Calculated properties

Compound	Space group	Case	Functional	Remark	Result	lab value
Cs2TiI6	Fm-3m	-	r2SCAN	without LO-TO splitting	ω_max(Γ) 198 cm^-1	-
Rb₄AuICl₂	P2/m, no. 10	-	r2SCAN	-	length of lattice vector a 8.413 angstrom; b-axis length 4.858 angstrom; lattice parameter c 8.521 angstrom; theoretical density 3.720 g/cm^3; mean nearest-neighbour distance 3.385 angstrom; angle between the a and c axes of the conventional cell 109.2 °	-
wurtzite BeTe	P63mc	+1.5% biaxial strain in the (11-20) plane	DD-RSH-CAM	-	calculated band gap Eg 3.02 eV	unstrained BeTe (F-43m): band gap = 2.8 eV (indirect)
HfNiAg	I4mm, no. 107	-	HSE06	doubtful: it includes the strain energy of another functional's geometry	E_form -0.22 eV/atom	-